DFT results

Calculations on tetragonal Ca4Bi2Sb in I-42d, No. 122 with vdW-DF-cx yield a DOS near E_F (about ±0.4 eV) of 0.613 states/eV per atom. With PBEsol, we obtain for an O atom occupying a B lattice site (O_B) in trigonal niobium diboride (NbB2) in P-3m1, No. 164 (substitution level 1/36) a DOS near E_F (about ±0.4 eV) of 0.322 states/eV per atom. Calculations on a Si atom occupying a Ti lattice site (Si_Ti) in 1T-titanium diselenide (substitution level 1/9) with HSE06+D3(BJ) yield a DOS near E_F (about ±0.4 eV) of 0.114 states/eV per atom. Calculations on a neutral Te self-interstitial (Te_i) in hexagonal Sc3Sb2Te in P6_3/mmc, No. 194 (supercell of 48 atoms) with PBEsol yield a DOS near E_F (about ±0.4 eV) of 0.413 states/eV per atom. Calculations on a Mn atom occupying a Ti lattice site (Mn_Ti) (14-fold site) in hexagonal Ti6CoGa2 in P-62m, No. 189 (16.7% Mn substitution) with LDA yield a DOS near E_F (about ±0.4 eV) of 0.986 states/eV per atom. With r²SCAN+D3(BJ), we obtain for rhombohedral SbAs3P12 in R3m, No. 160 a DOS near E_F (about ±0.4 eV) of 0.181 states/eV per atom. With r²SCAN-L, we obtain for Zr substituting for Ta (site 5 of 5) in Ta5C2N3 in Cm (1 in 15) a DOS near E_F (about ±0.4 eV) of 0.485 states/eV per atom. With PBEsol, we obtain for a neutral Se-on-Ge antisite in Y4GeSnSe2 in I-4m2 (32-atom cell) a DOS near E_F (about ±0.4 eV) of 0.227 states/eV per atom. With HSE06+D3(BJ), we obtain for a neutral vacant O site (Vac_O) (next to 4 Bi) in tetragonal BaBi4O6Cl2 in I4/mmm, No. 139 (supercell of 26 atoms) a DOS near E_F (about ±0.4 eV) of 0.022 states/eV per atom. Calculations on Ru5NiAl6 in P4/mmm with mBEEF yield a DOS near E_F (about ±0.4 eV) of 0.606 states/eV per atom. Calculations on a neutral vacant Ru site (Vac_Ru) in hexagonal Zr2RuGa3 in P6_3/mmc, No. 194 (supercell of 36 atoms) with r²SCAN yield a DOS near E_F (about ±0.4 eV) of 0.687 states/eV per atom. Calculations on a neutral vacant Zr site (Vac_Zr) (site 1 of 5) in monoclinic Hf2Zr5C3N4 in Cm, No. 8 (supercell of 42 atoms) with optB88-vdW yield a DOS near E_F (about ±0.4 eV) of 0.242 states/eV per atom. Calculations on InBiSb in P63/mmc with PBEsol yield a DOS near E_F (about ±0.4 eV) of 0.532 states/eV per atom. Calculations on a neutral Ca self-interstitial (Ca_i) in orthorhombic Ca6RhPt in Amm2, No. 38 (supercell of 24 atoms) with HISS yield a DOS near E_F (about ±0.4 eV) of 0.495 states/eV per atom. Calculations on tetragonal YRh5SnP2 in P4/mmm, No. 123 with rev-vdW-DF2 yield a DOS near E_F (about ±0.4 eV) of 0.393 states/eV per atom. With HSE12s, we obtain for orthorhombic Y5Ge3 in Fmmm, No. 69 a DOS near E_F (about ±0.4 eV) of 0.756 states/eV per atom. Calculations on hexagonal CaNiCu4 in P-6m2, No. 187 with HSE06 yield a DOS near E_F (about ±0.4 eV) of 0.245 states/eV per atom. Calculations on a neutral Se vacancy (site 5 of 6) in Hf4SSe6Te in P3m1 (36-atom cell) with MS-PBEl yield a DOS near E_F (about ±0.4 eV) of 0.323 states/eV per atom. With r²SCAN, we obtain for a neutral Ge-on-Pt antisite (14-fold site) in PtCoGe in P3m1 (36-atom cell) (remark: doubtful: it relaxed to a cell whose proportions differ from the given one's by over 8%) a DOS near E_F (about ±0.4 eV) of 0.512 states/eV per atom, a spin polarization around the Fermi energy of -26.84 %, a total magnetization of the cell of 12.1 Bohr magnetons and a max. atomic spin moment m_s of 1.819 Bohr magnetons. Calculations on a neutral vacant Zn site (Vac_Zn) in tetragonal TaPd9Zn2 in P4/mmm, No. 123 (supercell of 48 atoms) with BEEF-vdW yield a DOS near E_F (about ±0.4 eV) of 0.756 states/eV per atom. Calculations on a Ge atom occupying a Si lattice site (Ge_Si) (next to 3 Co, 4 Hf, 1 Nb and 1 Si) in monoclinic HfNbCoSi2 in C2/m, No. 12 (substitution level 1/12) with r²SCAN+SOC yield a DOS near E_F (about ±0.4 eV) of 0.546 states/eV per atom. Calculations on an I atom occupying a Te lattice site (I_Te) (site 3 of 3) in trigonal silicon monotelluride (SiTe) in P-3m1, No. 164 (substitution level 1/24) with r²SCAN yield a DOS near E_F (about ±0.4 eV) of 0.173 states/eV per atom. With HSE06, we obtain for tetragonal Mg4AlSn in P4/mmm, No. 123 a DOS near E_F (about ±0.4 eV) of 0.291 states/eV per atom. With PBEsol, we obtain for La2Ir4InAs3 in P-4m2 a DOS near E_F (about ±0.4 eV) of 0.501 states/eV per atom. With r²SCAN, we obtain for a Co atom occupying a Mn lattice site (Co_Mn) (site 2 of 3) in rhombohedral VMn3Se6 in R3, No. 146 (substitution level 1/9) (remark: not the ground state) a DOS near E_F (about ±0.4 eV) of 0.387 states/eV per atom, a spin polarization around the Fermi energy of 95.89 %, a total magnetization of the cell of 38 Bohr magnetons and a max. atomic spin moment m_s of 4.079 Bohr magnetons. Calculations on alpha-bismuth with LAK (remark: doubtful) yield a DOS near E_F (about ±0.4 eV) of 0.121 states/eV per atom. Calculations on Ni3B in P1 with r²SCAN yield a DOS near E_F (about ±0.4 eV) of 0.819 states/eV per atom. Calculations on tetragonal Co2PdSi2 in P4/mbm, No. 127 with MS0 yield a DOS near E_F (about ±0.4 eV) of 0.511 states/eV per atom. With r²SCAN, we obtain for Y2PdIn8 in P4/mmm a DOS near E_F (about ±0.4 eV) of 0.342 states/eV per atom. With rev-vdW-DF2, we obtain for cubic IrNi7 in Fm-3m, No. 225 a DOS near E_F (about ±0.4 eV) of 1.622 states/eV per atom, a spin polarization around the Fermi energy of -40.43 % and a max. atomic spin moment m_s of 0.792 Bohr magnetons. Calculations on a neutral Al-on-Co antisite (next to 8 Co and 4 Nb) in TiNbCo5Al in P4/mmm (32-atom cell) with PBEsol yield a DOS near E_F (about ±0.4 eV) of 0.518 states/eV per atom, a total magnetization of the cell of 0.000 Bohr magnetons and a max. atomic spin moment m_s of 0.000 Bohr magnetons. Calculations on rhombohedral VZn3Ga3 in R-3m, No. 166 with HSE06 yield a DOS near E_F (about ±0.4 eV) of 0.237 states/eV per atom.